First-principles data

Q: What does r2SCAN+rVV10 give for Mg5SeTe4 (#156)?
A: The heat of formation is -1.10 eV/atom.

Q: What does hybrid DFT (HSE06) give for CuCdAlTe3 (Cm)?
A: The calculated E_g (direct) is 1.52 eV.

Task: estimate the r2SCAN+rVV10 result for Sn(C2H6)(HF)2F2·2H2O (#1).
Answer: volume 9.5 Å^3/atom

Task: estimate the DFT (r2SCAN) result for Al4HfMgN6 (#8).
Answer: high-frequency dielectric constant ε_∞ 4.69, lowest zone-center optical phonon frequency 182 cm⁻¹, max. Gamma-point phonon frequency (incl. LO/TO splitting) 887 cm⁻¹ and mean wavenumber of the polar vibrational modes 514 cm⁻¹

Q: What does DFT (r2SCAN) give for a (110)-oriented AlC2P surface (#122)?
A: The surface energy σ is 2.74 J/m^2.

Q: What does DFT (r2SCAN) give for AcO3Ti (#221)?
A: The max. atomic moment is 0.33 μB, the magnetization is 0.00 T, the magnitude of the spin polarisation P at the Fermi energy is 0.00 % and the energy by which FM order is favored over the best competing order is -8 meV per magnetic atom.

Q: What does DFT (r2SCAN) give for AlCrSi (#107)?
A: The volume is 12.7 Å^3/atom.

Task: estimate the Meep, on r2SCAN with the gap of HSE06 result for As6Ga2In4Sr3 (#186) (gap: HSE06).
Answer: two-pitch best-focus delta of the mask 13.6 nm and dense-line contrast of the mask 92.1 %

Task: estimate the DFT (r2SCAN) result for Br2Cs2F2Sn (#62).
Answer: G 5 GPa and Young's modulus of elasticity 13 GPa

Task: estimate the r2SCAN+U+rVV10 result for BCuF5 (#12).
Answer: heat of formation -2.52 eV/atom

Task: estimate the Boltzmann equation in PET-MAD, on a structure that the potential relaxed and DFT didn't result for SbAsTe3 (R3m) (temperature: 300).
Answer: mean lattice thermal conductivity κ_L at 300 K (BTE, machine learning potential) 1.22 W/(m·K), lattice thermal conductivity (LTC) along the highest-LTC direction, MLFF-based BTE, 300 K 1.61 W/(m·K), average lattice thermal conductivity without isotope scattering at 300 K from the Boltzmann transport equation with a machine-learned interatomic potential 1.22 W/(m·K), mean ratio of phonon linewidth to phonon frequency at 300 K from the Boltzmann equation with MLIP force constants 5.90 %, relative coherence contribution to the lattice thermal conductivity at 300 K (BTE, machine-learned potential) 19.00 % and relative weight of the four-phonon channel in the scattering of phonons that carry heat, from MLIP-based Boltzmann transport at 300 K 9.0 %

Task: estimate the DFT (r2SCAN) result for Sc3Se5Y2 (#156).
Answer: density 5.36 g/cm3, formation energy with respect to competing phases 11 meV per atom, E_coh 5.19 eV/atom and DOS at E_F 0.31 per eV per atom